Computed values

With r2SCAN, we obtain for 1.85 at.% As-substituted Si (Fd-3m, impurity density 9.2×10²⁰ cm⁻³) (periodic array of neutral dopants, at the undoped r2SCAN lattice, no spin-orbit coupling) (remark: the same calculation in HSE06 missed its lab check) a computed carrier-induced bandgap shift at matched electron density (undoped host, uniform neutralising background) of -0.010 eV, an optical effective mass m*_opt of the dopant-free host with as many extra electrons and a uniform neutralizing background of 0.363 m0 and an unscreened free-carrier plasma energy of the undoped crystal with as many electrons and a uniform neutralising background of 1.87 eV.

With LAK on r2SCAN geometries, we obtain for In2O3:Si (Ia-3, 6.25% of In sites, [Si] = 1.9×10²¹ cm⁻³) (periodic array of neutral dopants, site beside 6 O, at the undoped r2SCAN lattice, site symmetry -3, no spin-orbit coupling) (remark: the same calculation in HSE06 missed its lab check; another form is close in energy, and other methods may prefer it) a computed carrier-induced bandgap shift at matched electron density (undoped host, uniform neutralising background) of -0.014 eV, an optical band gap widening (undoped host, same electron concentration, jellium background) of 1.671 eV, an optical effective mass m*_opt of the dopant-free host with as many extra electrons and a uniform neutralizing background of 0.462 m0 and an unscreened free-carrier plasma energy of the undoped crystal with as many electrons and a uniform neutralising background of 2.39 eV.